Relaxed structures from a DFT study of these cases, among others:
- the reaction O(surface) + 2 HF(g) → 2 F(surface) + H2O(g) on fluorinated rutile GeO2(110), with 5.6 terminal F and 5.6 bridging F per nm², after replacing 0.9 O per nm² by 2 F each
- the reaction O(surface) + F2(g) → 2 F(surface) + 1/2 O2(g) on fluorinated rutile GeO2(110), with 5.6 terminal F and 5.6 bridging F per nm², after replacing 0.9 O per nm² by 2 F each
- the removal of one surface atom as GeF4(g) on fluorinated rutile GeO2(110), with 5.6 terminal F and 5.6 bridging F per nm², after replacing 0.9 O per nm² by 2 F each
- the reaction O(surface) + 2 HF(g) → 2 F(surface) + H2O(g) on fluorinated rutile GeO2(110), with 5.6 terminal F and 5.6 bridging F per nm², after replacing 1.9 O per nm² by 2 F each
- the reaction O(surface) + F2(g) → 2 F(surface) + 1/2 O2(g) on fluorinated rutile GeO2(110), with 5.6 terminal F and 5.6 bridging F per nm², after replacing 1.9 O per nm² by 2 F each
- the removal of one surface atom as GeF4(g) on fluorinated rutile GeO2(110), with 5.6 terminal F and 5.6 bridging F per nm², after replacing 1.9 O per nm² by 2 F each
- the reaction O(surface) + 2 HF(g) → 2 F(surface) + H2O(g) on fluorinated rutile GeO2(110), with 5.6 terminal F and 5.6 bridging F per nm², after replacing 2.8 O per nm² by 2 F each
- the reaction O(surface) + F2(g) → 2 F(surface) + 1/2 O2(g) on fluorinated rutile GeO2(110), with 5.6 terminal F and 5.6 bridging F per nm², after replacing 2.8 O per nm² by 2 F each

They can include metastable forms and reference structures, such as a clean host or a free molecule. Learned potentials proposed many of the starting structures, and made any amorphous part.

The surface at one coverage (F26Ge48O83), relaxed in r2SCAN+rVV10 with the first 78 atoms held:
157
Lattice="10.6193 0 0 3.3333 10.0826 0 0 0 32" pbc="T T F"
F 0 0 2
F 2.326 1.68 2
F 4.652 3.361 2
F 6.977 5.041 2
F 9.302 6.722 2
F 11.627 8.402 2
F 6.473 0.841 2.663
F 8.798 2.521 2.663
F 11.123 4.201 2.662
F 2.83 5.882 2.662
F 5.155 7.562 2.662
F 7.481 9.243 2.663
Ge 0 0.001 3.717
Ge 2.326 1.681 3.717
Ge 4.651 3.361 3.717
Ge 6.977 5.042 3.717
Ge 9.302 6.722 3.717
Ge 11.627 8.403 3.717
O 8.725 0.173 3.83
O 4.22 1.508 3.831
O 11.05 1.853 3.83
O 6.546 3.189 3.831
O 2.756 3.534 3.83
O 8.871 4.869 3.831
O 5.082 5.214 3.83
O 11.196 6.55 3.831
O 7.407 6.895 3.83
O 2.903 8.23 3.83
O 9.733 8.575 3.83
O 5.228 9.91 3.83
Ge 5.31 0.001 3.934
Ge 7.635 1.681 3.934
Ge 9.961 3.361 3.934
Ge 1.667 5.042 3.933
Ge 3.992 6.722 3.933
Ge 6.318 8.403 3.934
O 6.473 0.841 5.081
O 8.798 2.521 5.082
O 11.123 4.201 5.081
O 2.829 5.882 5.081
O 5.155 7.562 5.081
O 7.48 9.243 5.081
O 0.001 0 5.687
O 2.326 1.681 5.687
O 4.651 3.361 5.687
O 6.977 5.041 5.687
O 9.302 6.722 5.687
O 11.628 8.402 5.687
Ge 1.163 0.84 6.883
Ge 3.489 2.521 6.883
Ge 5.814 4.201 6.883
Ge 8.139 5.882 6.883
Ge 10.465 7.562 6.883
Ge 12.79 9.243 6.883
O 8.341 0.704 6.957
Ge 6.473 0.84 7.008
O 4.604 0.977 6.957
O 10.666 2.385 6.957
Ge 8.798 2.521 7.009
O 6.93 2.657 6.957
O 2.373 4.065 6.957
Ge 11.123 4.201 7.009
O 9.255 4.338 6.958
O 4.698 5.745 6.957
Ge 2.83 5.882 7.008
O 11.58 6.018 6.957
O 7.023 7.426 6.957
Ge 5.155 7.562 7.008
O 3.287 7.699 6.958
O 9.349 9.106 6.957
Ge 7.481 9.243 7.008
O 5.612 9.379 6.957
O 0 0.001 8.112
O 2.326 1.681 8.112
O 4.651 3.361 8.112
O 6.976 5.042 8.112
O 9.302 6.722 8.112
O 11.627 8.403 8.112
O 6.463 0.839 8.884
O 8.793 2.519 8.88
O 11.132 4.204 8.876
O 2.848 5.861 8.882
O 5.173 7.545 8.892
O 7.496 9.228 8.89
Ge 2.326 1.671 9.948
O 8.734 0.137 10.014
O 4.189 1.532 10.029
O 11.097 1.836 10.037
Ge 4.645 3.346 10.031
O 8.85 4.898 10.03
Ge 6.977 5.033 9.991
O 11.177 6.578 10.022
Ge 9.309 6.718 9.991
O 2.88 8.24 9.981
Ge 11.64 8.4 9.99
O 5.232 9.953 10.017
Ge 7.635 1.661 10.096
O 6.518 3.214 10.051
Ge 9.969 3.351 10.067
O 2.775 3.49 10.056
Ge 1.681 5.049 10.089
O 5.105 5.167 10.079
Ge 3.991 6.73 10.109
O 7.439 6.851 10.065
Ge 6.321 8.408 10.109
O 9.764 8.534 10.056
Ge 3.343 10.075 10.073
Ge 8.646 10.078 10.113
O 6.468 0.852 11.312
O 8.803 2.542 11.29
O 11.1 4.23 11.279
O 2.818 5.897 11.312
O 5.162 7.566 11.316
O 7.488 9.234 11.32
F 2.394 1.677 11.875
O 7.002 4.997 11.924
O 9.352 6.694 11.926
O 11.685 8.374 11.907
O 3.381 10.059 11.857
O 4.625 3.284 11.975
Ge 12.93 9.312 12.986
O 8.381 0.679 13.12
O 10.702 2.39 13.139
O 2.381 4.032 13.099
Ge 5.803 4.156 13.057
Ge 11.134 4.231 13.145
Ge 8.157 5.875 13.063
O 7.079 7.361 13.132
Ge 10.524 7.58 13.067
F 5.668 9.329 13.131
O 4.588 0.964 13.178
Ge 3.412 2.433 13.246
Ge 8.804 2.505 13.182
O 6.945 2.685 13.233
O 4.738 5.675 13.15
Ge 5.183 7.489 13.247
O 3.312 7.721 13.207
O 9.418 9.058 13.152
Ge 6.495 0.825 13.272
O 9.248 4.377 13.251
Ge 2.854 5.868 13.274
O 11.56 6.028 13.258
Ge 7.558 9.199 13.262
F 6.979 5.038 14.329
F 9.318 6.739 14.334
F 11.675 8.415 14.295
F 10.572 0.078 14.43
F 4.685 3.364 14.374
O 2.392 1.721 14.501
Ge 0.673 1.85 14.802
F 6.514 0.812 14.992
F 9.091 2.343 14.956
F 11.257 3.833 14.991
F 2.864 5.796 14.994
F 5.228 7.575 14.958
F 7.479 9.174 14.971
F 11.114 1.584 16.451

The surface at one coverage (F28Ge48O82), relaxed in r2SCAN+rVV10 with the first 78 atoms held:
158
Lattice="10.6193 0 0 3.3333 10.0826 0 0 0 32" pbc="T T F"
F 0 0 2
F 2.326 1.68 2
F 4.652 3.361 2
F 6.977 5.041 2
F 9.302 6.722 2
F 11.627 8.402 2
F 6.473 0.841 2.663
F 8.798 2.521 2.663
F 11.123 4.201 2.662
F 2.83 5.882 2.662
F 5.155 7.562 2.662
F 7.481 9.243 2.663
Ge 0 0.001 3.717
Ge 2.326 1.681 3.717
Ge 4.651 3.361 3.717
Ge 6.977 5.042 3.717
Ge 9.302 6.722 3.717
Ge 11.627 8.403 3.717
O 8.725 0.173 3.83
O 4.22 1.508 3.831
O 11.05 1.853 3.83
O 6.546 3.189 3.831
O 2.756 3.534 3.83
O 8.871 4.869 3.831
O 5.082 5.214 3.83
O 11.196 6.55 3.831
O 7.407 6.895 3.83
O 2.903 8.23 3.83
O 9.733 8.575 3.83
O 5.228 9.91 3.83
Ge 5.31 0.001 3.934
Ge 7.635 1.681 3.934
Ge 9.961 3.361 3.934
Ge 1.667 5.042 3.933
Ge 3.992 6.722 3.933
Ge 6.318 8.403 3.934
O 6.473 0.841 5.081
O 8.798 2.521 5.082
O 11.123 4.201 5.081
O 2.829 5.882 5.081
O 5.155 7.562 5.081
O 7.48 9.243 5.081
O 0.001 0 5.687
O 2.326 1.681 5.687
O 4.651 3.361 5.687
O 6.977 5.041 5.687
O 9.302 6.722 5.687
O 11.628 8.402 5.687
Ge 1.163 0.84 6.883
Ge 3.489 2.521 6.883
Ge 5.814 4.201 6.883
Ge 8.139 5.882 6.883
Ge 10.465 7.562 6.883
Ge 12.79 9.243 6.883
O 8.341 0.704 6.957
Ge 6.473 0.84 7.008
O 4.604 0.977 6.957
O 10.666 2.385 6.957
Ge 8.798 2.521 7.009
O 6.93 2.657 6.957
O 2.373 4.065 6.957
Ge 11.123 4.201 7.009
O 9.255 4.338 6.958
O 4.698 5.745 6.957
Ge 2.83 5.882 7.008
O 11.58 6.018 6.957
O 7.023 7.426 6.957
Ge 5.155 7.562 7.008
O 3.287 7.699 6.958
O 9.349 9.106 6.957
Ge 7.481 9.243 7.008
O 5.612 9.379 6.957
O 0 0.001 8.112
O 2.326 1.681 8.112
O 4.651 3.361 8.112
O 6.976 5.042 8.112
O 9.302 6.722 8.112
O 11.627 8.403 8.112
O 6.477 0.83 8.873
O 8.823 2.518 8.876
O 11.114 4.21 8.889
O 2.82 5.891 8.887
O 5.149 7.58 8.884
O 7.474 9.225 8.885
Ge 0.011 0.008 10.016
O 4.177 1.519 10.025
Ge 2.332 1.687 9.951
O 11.088 1.825 10.045
O 6.544 3.216 9.99
O 2.759 3.484 10.031
Ge 6.965 5.033 10.007
O 5.11 5.197 10.001
Ge 9.296 6.72 9.994
Ge 11.629 8.403 9.984
O 9.754 8.541 10.04
O 8.754 0.144 10.051
Ge 7.645 1.702 10.063
Ge 4.649 3.36 10.084
Ge 9.966 3.365 10.115
O 8.842 4.903 10.057
Ge 1.671 5.034 10.106
O 11.166 6.587 10.052
Ge 4.001 6.713 10.104
O 7.429 6.858 10.055
O 2.879 8.273 10.064
Ge 6.312 8.4 10.118
O 5.213 9.956 10.05
Ge 8.625 10.08 10.069
O 6.473 0.83 11.256
O 8.799 2.507 11.3
O 11.125 4.206 11.317
O 2.821 5.877 11.306
O 5.152 7.571 11.304
O 7.501 9.255 11.322
F 2.283 1.659 11.91
O 4.641 3.324 11.862
O 6.933 4.997 11.941
O 9.272 6.727 11.93
O 11.615 8.419 11.915
O 0.035 0.044 11.958
Ge 5.634 4.119 13.032
Ge 12.821 9.237 13.044
Ge 6.536 0.81 13.082
F 2.337 4.091 13.127
O 4.679 5.752 13.134
Ge 8.085 5.849 13.073
O 11.546 6.063 13.137
Ge 10.463 7.547 13.06
O 5.617 9.416 13.126
O 8.371 0.639 13.205
Ge 1.211 0.878 13.203
F 4.688 0.973 13.185
O 10.678 2.379 13.15
O 6.925 2.601 13.171
O 9.216 4.366 13.16
Ge 2.826 5.935 13.248
O 7.043 7.39 13.166
O 3.255 7.754 13.151
O 9.398 9.098 13.198
Ge 8.805 2.529 13.256
Ge 11.075 4.23 13.257
Ge 5.152 7.562 13.262
Ge 7.473 9.187 13.258
F 9.316 6.746 14.327
F 11.623 8.388 14.329
F 7.07 5.101 14.357
F 13.891 10.042 14.366
F 2.107 1.532 14.495
F 4.995 3.563 14.525
F 11.149 4.228 14.967
F 2.78 5.856 14.956
F 5.142 7.609 14.98
F 7.531 9.319 14.966
F 6.495 0.866 15.09
O 8.824 2.515 15.073
Ge 7.635 1.862 16.088
F 6.64 2.922 16.924
F 8.203 0.684 17.148

The surface at one coverage (F28Ge48O82), relaxed in r2SCAN+rVV10 with the first 78 atoms held:
158
Lattice="10.6193 0 0 3.3333 10.0826 0 0 0 32" pbc="T T F"
F 0 0 2
F 2.326 1.68 2
F 4.652 3.361 2
F 6.977 5.041 2
F 9.302 6.722 2
F 11.627 8.402 2
F 6.473 0.841 2.663
F 8.798 2.521 2.663
F 11.123 4.201 2.662
F 2.83 5.882 2.662
F 5.155 7.562 2.662
F 7.481 9.243 2.663
Ge 0 0.001 3.717
Ge 2.326 1.681 3.717
Ge 4.651 3.361 3.717
Ge 6.977 5.042 3.717
Ge 9.302 6.722 3.717
Ge 11.627 8.403 3.717
O 8.725 0.173 3.83
O 4.22 1.508 3.831
O 11.05 1.853 3.83
O 6.546 3.189 3.831
O 2.756 3.534 3.83
O 8.871 4.869 3.831
O 5.082 5.214 3.83
O 11.196 6.55 3.831
O 7.407 6.895 3.83
O 2.903 8.23 3.83
O 9.733 8.575 3.83
O 5.228 9.91 3.83
Ge 5.31 0.001 3.934
Ge 7.635 1.681 3.934
Ge 9.961 3.361 3.934
Ge 1.667 5.042 3.933
Ge 3.992 6.722 3.933
Ge 6.318 8.403 3.934
O 6.473 0.841 5.081
O 8.798 2.521 5.082
O 11.123 4.201 5.081
O 2.829 5.882 5.081
O 5.155 7.562 5.081
O 7.48 9.243 5.081
O 0.001 0 5.687
O 2.326 1.681 5.687
O 4.651 3.361 5.687
O 6.977 5.041 5.687
O 9.302 6.722 5.687
O 11.628 8.402 5.687
Ge 1.163 0.84 6.883
Ge 3.489 2.521 6.883
Ge 5.814 4.201 6.883
Ge 8.139 5.882 6.883
Ge 10.465 7.562 6.883
Ge 12.79 9.243 6.883
O 8.341 0.704 6.957
Ge 6.473 0.84 7.008
O 4.604 0.977 6.957
O 10.666 2.385 6.957
Ge 8.798 2.521 7.009
O 6.93 2.657 6.957
O 2.373 4.065 6.957
Ge 11.123 4.201 7.009
O 9.255 4.338 6.958
O 4.698 5.745 6.957
Ge 2.83 5.882 7.008
O 11.58 6.018 6.957
O 7.023 7.426 6.957
Ge 5.155 7.562 7.008
O 3.287 7.699 6.958
O 9.349 9.106 6.957
Ge 7.481 9.243 7.008
O 5.612 9.379 6.957
O 0 0.001 8.112
O 2.326 1.681 8.112
O 4.651 3.361 8.112
O 6.976 5.042 8.112
O 9.302 6.722 8.112
O 11.627 8.403 8.112
O 6.471 0.845 8.879
O 8.795 2.531 8.885
O 11.116 4.208 8.886
O 2.825 5.887 8.881
O 5.155 7.565 8.885
O 7.478 9.243 8.885
Ge 10.615 0.003 9.997
O 8.745 0.134 10.041
Ge 2.326 1.688 9.995
O 11.074 1.82 10.023
O 6.53 3.236 10.048
Ge 4.657 3.372 10.031
O 2.787 3.507 10.037
Ge 6.977 5.046 9.964
O 5.118 5.189 10.031
O 11.155 6.58 10.044
Ge 9.296 6.723 9.964
Ge 11.614 8.398 10.023
O 9.743 8.532 10.03
O 5.2 9.949 10.04
Ge 5.308 0.004 10.105
O 4.2 1.551 10.052
Ge 7.638 1.683 10.105
Ge 9.965 3.358 10.114
O 8.838 4.915 10.079
Ge 12.284 5.042 10.11
Ge 3.989 6.722 10.106
O 7.437 6.854 10.066
O 2.869 8.265 10.059
Ge 6.312 8.411 10.109
O 6.485 0.829 11.286
O 8.808 2.52 11.305
O 11.121 4.196 11.307
O 2.828 5.882 11.293
O 5.166 7.556 11.302
O 7.479 9.234 11.303
O 10.602 0.024 11.913
O 2.314 1.711 11.899
F 6.93 5.04 11.895
F 9.323 6.763 11.902
O 4.671 3.413 11.959
O 11.564 8.389 11.952
Ge 12.762 9.242 13.046
Ge 1.168 0.868 13.077
O 4.599 1.044 13.08
Ge 3.481 2.539 13.077
O 6.93 2.698 13.097
F 9.266 4.326 13.093
O 4.714 5.756 13.13
O 11.544 6.035 13.112
O 3.233 7.746 13.132
O 5.559 9.41 13.086
O 8.354 0.667 13.163
Ge 6.47 0.859 13.237
O 10.686 2.359 13.156
O 2.398 4.044 13.165
Ge 5.85 4.243 13.203
F 7.019 7.48 13.157
Ge 10.411 7.533 13.214
Ge 5.088 7.592 13.242
O 9.33 9.086 13.156
Ge 7.474 9.309 13.249
Ge 8.794 2.483 13.259
Ge 11.162 4.193 13.266
Ge 2.818 5.893 13.254
F 13.933 10.078 14.317
O 2.371 1.616 14.362
F 4.61 3.336 14.364
F 11.672 8.448 14.358
F 6.774 4.91 14.466
F 9.497 6.874 14.489
F 6.434 0.891 14.959
F 8.802 2.589 14.963
F 11.053 4.218 14.97
F 2.814 5.912 14.971
F 5.177 7.619 14.953
O 7.364 9.389 15.035
Ge 3.094 0.577 15.712
F 1.737 0.081 16.578
F 3.967 1.676 16.64

The surface at one coverage (F30Ge48O81), relaxed in r2SCAN+rVV10 with the first 78 atoms held:
159
Lattice="10.6193 0 0 3.3333 10.0826 0 0 0 32" pbc="T T F"
F 0 0 2
F 2.326 1.68 2
F 4.652 3.361 2
F 6.977 5.041 2
F 9.302 6.722 2
F 11.627 8.402 2
F 6.473 0.841 2.663
F 8.798 2.521 2.663
F 11.123 4.201 2.662
F 2.83 5.882 2.662
F 5.155 7.562 2.662
F 7.481 9.243 2.663
Ge 0 0.001 3.717
Ge 2.326 1.681 3.717
Ge 4.651 3.361 3.717
Ge 6.977 5.042 3.717
Ge 9.302 6.722 3.717
Ge 11.627 8.403 3.717
O 8.725 0.173 3.83
O 4.22 1.508 3.831
O 11.05 1.853 3.83
O 6.546 3.189 3.831
O 2.756 3.534 3.83
O 8.871 4.869 3.831
O 5.082 5.214 3.83
O 11.196 6.55 3.831
O 7.407 6.895 3.83
O 2.903 8.23 3.83
O 9.733 8.575 3.83
O 5.228 9.91 3.83
Ge 5.31 0.001 3.934
Ge 7.635 1.681 3.934
Ge 9.961 3.361 3.934
Ge 1.667 5.042 3.933
Ge 3.992 6.722 3.933
Ge 6.318 8.403 3.934
O 6.473 0.841 5.081
O 8.798 2.521 5.082
O 11.123 4.201 5.081
O 2.829 5.882 5.081
O 5.155 7.562 5.081
O 7.48 9.243 5.081
O 0.001 0 5.687
O 2.326 1.681 5.687
O 4.651 3.361 5.687
O 6.977 5.041 5.687
O 9.302 6.722 5.687
O 11.628 8.402 5.687
Ge 1.163 0.84 6.883
Ge 3.489 2.521 6.883
Ge 5.814 4.201 6.883
Ge 8.139 5.882 6.883
Ge 10.465 7.562 6.883
Ge 12.79 9.243 6.883
O 8.341 0.704 6.957
Ge 6.473 0.84 7.008
O 4.604 0.977 6.957
O 10.666 2.385 6.957
Ge 8.798 2.521 7.009
O 6.93 2.657 6.957
O 2.373 4.065 6.957
Ge 11.123 4.201 7.009
O 9.255 4.338 6.958
O 4.698 5.745 6.957
Ge 2.83 5.882 7.008
O 11.58 6.018 6.957
O 7.023 7.426 6.957
Ge 5.155 7.562 7.008
O 3.287 7.699 6.958
O 9.349 9.106 6.957
Ge 7.481 9.243 7.008
O 5.612 9.379 6.957
O 0 0.001 8.112
O 2.326 1.681 8.112
O 4.651 3.361 8.112
O 6.976 5.042 8.112
O 9.302 6.722 8.112
O 11.627 8.403 8.112
O 6.473 0.84 8.88
O 8.801 2.525 8.887
O 11.12 4.201 8.887
O 2.829 5.879 8.882
O 5.16 7.56 8.885
O 7.481 9.238 8.886
O 8.745 0.131 10.047
O 4.202 1.549 10.045
Ge 2.33 1.683 9.991
O 11.078 1.815 10.037
O 6.534 3.233 10.036
Ge 4.663 3.369 10.023
O 2.791 3.501 10.049
Ge 6.981 5.043 9.965
O 5.122 5.187 10.039
O 11.158 6.576 10.035
Ge 9.299 6.718 9.963
O 2.87 8.261 10.044
Ge 11.617 8.394 10.02
O 9.746 8.529 10.038
O 5.202 9.947 10.032
Ge 13.95 10.08 9.991
Ge 5.31 0 10.108
Ge 7.637 1.68 10.107
Ge 9.969 3.357 10.12
O 8.84 4.912 10.071
Ge 12.283 5.037 10.116
Ge 3.992 6.722 10.106
O 7.438 6.852 10.074
Ge 6.313 8.408 10.113
O 6.473 0.839 11.292
O 8.806 2.518 11.306
O 11.119 4.197 11.315
O 2.828 5.885 11.293
O 5.154 7.573 11.305
O 7.472 9.245 11.306
O 2.338 1.68 11.905
O 4.701 3.39 11.948
F 6.949 5.013 11.896
F 9.339 6.742 11.892
O 11.586 8.366 11.945
O 13.947 10.072 11.906
Ge 3.512 2.534 13.048
O 8.367 0.647 13.145
Ge 1.164 0.838 13.052
O 10.701 2.335 13.137
O 6.937 2.678 13.119
O 2.414 4.022 13.136
F 9.272 4.302 13.114
O 4.729 5.739 13.107
O 11.56 6.024 13.133
F 7.003 7.455 13.095
O 9.345 9.075 13.117
Ge 12.771 9.222 13.052
O 5.579 9.423 13.145
O 4.582 1.024 13.15
Ge 5.866 4.233 13.209
Ge 2.837 5.875 13.246
Ge 10.42 7.531 13.198
O 3.247 7.733 13.156
Ge 6.474 0.837 13.254
Ge 8.804 2.458 13.253
Ge 11.178 4.178 13.308
Ge 5.106 7.58 13.26
Ge 7.475 9.296 13.259
F 2.329 1.678 14.311
F 3.333 10.08 14.314
F 4.601 3.322 14.357
F 9.48 6.832 14.441
F 11.669 8.436 14.355
F 6.781 4.897 14.475
F 6.475 0.833 14.968
F 8.824 2.54 14.962
O 11.139 4.1 15.046
F 2.857 5.857 14.964
F 5.208 7.568 14.962
F 7.457 9.194 14.961
Ge 10.553 4.951 16.429
F 8.868 5.05 16.499
F 11.2 6.513 16.558
F 11.088 4.061 17.763

The surface at one coverage (F30Ge48O81), relaxed in r2SCAN+rVV10 with the first 78 atoms held:
159
Lattice="10.6193 0 0 3.3333 10.0826 0 0 0 32" pbc="T T F"
F 0 0 2
F 2.326 1.68 2
F 4.652 3.361 2
F 6.977 5.041 2
F 9.302 6.722 2
F 11.627 8.402 2
F 6.473 0.841 2.663
F 8.798 2.521 2.663
F 11.123 4.201 2.662
F 2.83 5.882 2.662
F 5.155 7.562 2.662
F 7.481 9.243 2.663
Ge 0 0.001 3.717
Ge 2.326 1.681 3.717
Ge 4.651 3.361 3.717
Ge 6.977 5.042 3.717
Ge 9.302 6.722 3.717
Ge 11.627 8.403 3.717
O 8.725 0.173 3.83
O 4.22 1.508 3.831
O 11.05 1.853 3.83
O 6.546 3.189 3.831
O 2.756 3.534 3.83
O 8.871 4.869 3.831
O 5.082 5.214 3.83
O 11.196 6.55 3.831
O 7.407 6.895 3.83
O 2.903 8.23 3.83
O 9.733 8.575 3.83
O 5.228 9.91 3.83
Ge 5.31 0.001 3.934
Ge 7.635 1.681 3.934
Ge 9.961 3.361 3.934
Ge 1.667 5.042 3.933
Ge 3.992 6.722 3.933
Ge 6.318 8.403 3.934
O 6.473 0.841 5.081
O 8.798 2.521 5.082
O 11.123 4.201 5.081
O 2.829 5.882 5.081
O 5.155 7.562 5.081
O 7.48 9.243 5.081
O 0.001 0 5.687
O 2.326 1.681 5.687
O 4.651 3.361 5.687
O 6.977 5.041 5.687
O 9.302 6.722 5.687
O 11.628 8.402 5.687
Ge 1.163 0.84 6.883
Ge 3.489 2.521 6.883
Ge 5.814 4.201 6.883
Ge 8.139 5.882 6.883
Ge 10.465 7.562 6.883
Ge 12.79 9.243 6.883
O 8.341 0.704 6.957
Ge 6.473 0.84 7.008
O 4.604 0.977 6.957
O 10.666 2.385 6.957
Ge 8.798 2.521 7.009
O 6.93 2.657 6.957
O 2.373 4.065 6.957
Ge 11.123 4.201 7.009
O 9.255 4.338 6.958
O 4.698 5.745 6.957
Ge 2.83 5.882 7.008
O 11.58 6.018 6.957
O 7.023 7.426 6.957
Ge 5.155 7.562 7.008
O 3.287 7.699 6.958
O 9.349 9.106 6.957
Ge 7.481 9.243 7.008
O 5.612 9.379 6.957
O 0 0.001 8.112
O 2.326 1.681 8.112
O 4.651 3.361 8.112
O 6.976 5.042 8.112
O 9.302 6.722 8.112
O 11.627 8.403 8.112
O 6.474 0.841 8.879
O 8.798 2.525 8.884
O 11.12 4.202 8.885
O 2.83 5.882 8.88
O 5.158 7.561 8.885
O 7.48 9.239 8.884
Ge 10.618 -0.001 9.997
O 8.747 0.132 10.048
O 4.201 1.549 10.049
Ge 2.329 1.684 9.997
O 11.078 1.817 10.035
O 6.531 3.233 10.041
Ge 4.661 3.368 10.031
O 2.789 3.502 10.049
Ge 6.979 5.044 9.964
O 5.12 5.186 10.039
O 11.157 6.576 10.036
Ge 9.298 6.72 9.964
O 2.871 8.263 10.05
Ge 11.617 8.395 10.023
O 9.745 8.53 10.035
O 5.203 9.948 10.035
Ge 5.311 0.002 10.105
Ge 7.637 1.68 10.108
Ge 9.964 3.355 10.111
O 8.839 4.912 10.071
Ge 1.667 5.042 10.107
Ge 3.992 6.722 10.108
O 7.438 6.852 10.071
Ge 6.312 8.408 10.109
O 6.477 0.835 11.29
O 8.804 2.522 11.302
O 11.119 4.197 11.302
O 2.827 5.886 11.29
O 5.161 7.565 11.303
O 7.475 9.241 11.3
O 0 0 11.915
O 2.333 1.686 11.915
F 6.944 5.021 11.896
F 9.333 6.746 11.897
O 11.578 8.371 11.948
O 4.69 3.39 11.962
Ge 12.769 9.229 13.044
O 8.365 0.654 13.144
Ge 1.174 0.849 13.082
O 4.596 1.025 13.133
O 10.689 2.345 13.131
Ge 3.497 2.529 13.079
O 6.935 2.683 13.119
O 2.41 4.039 13.137
F 9.271 4.313 13.1
O 4.722 5.743 13.113
O 11.552 6.027 13.116
F 7.017 7.461 13.114
O 9.339 9.075 13.128
O 5.577 9.408 13.125
Ge 5.861 4.236 13.203
Ge 11.171 4.183 13.247
Ge 10.415 7.526 13.212
O 3.245 7.738 13.151
Ge 7.476 9.3 13.237
Ge 6.476 0.84 13.251
Ge 8.802 2.468 13.257
Ge 2.827 5.884 13.252
Ge 5.104 7.581 13.256
F 13.937 10.08 14.322
O 2.334 1.676 14.367
F 4.605 3.338 14.371
F 11.676 8.441 14.356
F 6.778 4.902 14.471
F 9.499 6.865 14.484
F 6.484 0.833 14.968
F 8.834 2.555 14.963
F 11.074 4.189 14.953
F 2.831 5.873 14.97
F 5.212 7.565 14.959
F 7.41 9.27 14.957
Ge 2.523 1.422 16.14
F 4.158 1.527 16.502
F 5.114 10.041 16.494
F 1.714 2.659 16.935
